Crystal; Space group; Case; Functional; Remark; ⁶⁷Zn isotropic hyperfine interaction A_iso [MHz]; Zn-67 anisotropic HFCC A_dip (A∥ = A_iso + 2A_dip) [MHz]
wurtzite ZnO; P63mc; oxygen-site nitrogen (NO), charge +2, spin 1/2, about Cs symmetry, nucleus: Zn with 4 O at 1.97 to 1.99 Å, 5.01 Å from the atom with the most spin, mean of 2 alike; DD-PBE0 on HSE06 geometries; "this charge is never the stable one; the isotropic part lacks core polarization"; 1.04; 0.17